Computed values

At the PBEsol level, K2Li4PSb (Pmm2) shows a hole conductivity effective mass (directional harmonic mean) of 0.375 mₑ, a Voigt–Reuss–Hill shear modulus of 12.54 GPa, a Hill-averaged Young's modulus of 31.19 GPa, a Poisson's ratio (Voigt–Reuss–Hill average) of 0.244 and a polycrystalline P-wave velocity of 4.070 km/s.
At the r²SCAN+rVV10 level, KNaPb2Br6 (R3) shows a hole conductivity effective mass (directional harmonic mean) of 0.559 mₑ.
According to WC, indium orthoarsenate (I4_1/a) (remark: doubtful) has a hole conductivity effective mass (directional harmonic mean) of 7.725 mₑ.
According to r2SCAN, zinc tin trioxide (R32) has a hole conductivity effective mass (directional harmonic mean) of 1.660 mₑ.
According to PBEsol+D3(BJ), Ba2SrAs2 (P-3m1) has a hole conductivity effective mass (directional harmonic mean) of 0.258 mₑ.
At the HSE06 level, Rb3NbSe3Te (R3m) shows a hole conductivity effective mass (directional harmonic mean) of 1.530 mₑ.
According to PBEsol, Li2BiSbSe4 (P2/m) has a hole conductivity effective mass (directional harmonic mean) of 0.726 mₑ, a Voigt–Reuss–Hill shear modulus of 25.56 GPa, a Hill-averaged Young's modulus of 63.86 GPa, a Poisson's ratio (Voigt–Reuss–Hill average) of 0.249 and a polycrystalline P-wave velocity of 3.575 km/s.
According to r2SCAN, IrGaS (Pmn2_1) has a hole conductivity effective mass (directional harmonic mean) of 0.336 mₑ.
At the PBEsol level, LuScSi2O7 (C2) shows a hole conductivity effective mass (directional harmonic mean) of 3.038 mₑ, a Voigt–Reuss–Hill shear modulus of 68.07 GPa, a Hill-averaged Young's modulus of 178.4 GPa, a Poisson's ratio (Voigt–Reuss–Hill average) of 0.311 and a polycrystalline P-wave velocity of 7.103 km/s.
According to HSE06, Ba4SbI4Cl (Immm) has a hole conductivity effective mass (directional harmonic mean) of 0.727 mₑ.
According to r2SCAN, Cs5AuS2Se (P4/mmm) has a hole conductivity effective mass (directional harmonic mean) of 1.386 mₑ and a maximum zone-centre phonon frequency ω_max of the modelled cell of 365.9 cm⁻¹.
At the r²SCAN+D3(BJ)-ATM level, Bi4TeSO12 (C222) (remark: doubtful) shows a hole conductivity effective mass (directional harmonic mean) of 1.629 mₑ.